Computed values

When the (110) facet of SnZrS₄ (Imma) (slab thickness = 10.2 Å) is calculated with DFT (PBEsol) (remark: doubtful: it includes the strain energy of another functional's geometry), the γ_surf is 0.39 J m⁻².
When the (010) facet of aluminum selenide (Al₂Se₃) (Cc) (slab thickness = 6.7 Å) is calculated with r2SCAN meta-GGA, the γ_surf is 0.12 J m⁻².
In experiments on ZnTe (F-43m), the surface energy is 0.56 J/m² ((110) face, fracture energy, fracture experiments). We ran PET-OMat-S+D3(BJ) (machine-learned potential) on the (11-20) facet of wurtzite zinc telluride (slab thickness = 12.8 Å) and found that its γ_surf is 0.42 J m⁻².
When the (0001) surface of HfZr3 (P63/mmc) (5.1 Å film) is calculated with revPBE (remark: doubtful: it includes the strain energy of another functional's geometry), the γ_surf is 1.50 J m⁻².
We ran r2SCAN+D3(BJ) on the (10-10) surface of Sc2VN3 (P-3m1) (13.3 Å film) and found that its γ_surf is 3.04 J m⁻².
We ran PW91 on the (11-20) facet of silver bismuth sulfide (AgBiS₂) (R-3m) (slab thickness = 6.1 Å) (remark: doubtful: it includes the strain energy of another functional's geometry) and found that its γ_surf is 0.56 J m⁻².
When the (0001) surface of alpha-quartz GeO2 (P3221) (9.4 Å film) is calculated with DFT (PBEsol) (remark: doubtful: it includes the strain energy of another functional's geometry), the γ_surf is 1.06 J m⁻².
We ran MACE-MPA-0 (machine-learned potential) on the (110) facet of CsCl-type ruthenium monosilicide (Pm-3m) (slab thickness = 8.3 Å) and found that its γ_surf is 1.73 J m⁻².